{"compound": "Rh–acac bond cleavage on Rh(111) (Rh(acac)(CO)* → Rh(CO)* + acac*)", "system": "acac: acetylacetonate", "method": "rev-vdW-DF2", "Rh-O distance in the transition state (breaking bond) [Å]": 2.71, "magnitude of the transition state's imaginary frequency (rigid slab) [cm-1]": 33, "net Bader charge on the adsorbate in the transition state [e]": -0.43, "zero-point correction to the forward barrier [eV]": -0.03}
{"compound": "reaction Rh(acac)2* → Rh(acac)* + acac* on Al/Rh-terminated RhAl(110)", "system": "acac: acetylacetonate", "method": "rev-vdW-DF2", "remark": "the barrier may be far too high, as the path may not begin at the reactant's lowest pose", "Rh-O distance in the transition state (breaking bond) [Å]": 2.70, "magnitude of the transition state's imaginary frequency (rigid slab) [cm-1]": 59, "net Bader charge on the adsorbate in the transition state [e]": -1.72, "zero-point correction to the forward barrier [eV]": 0.03}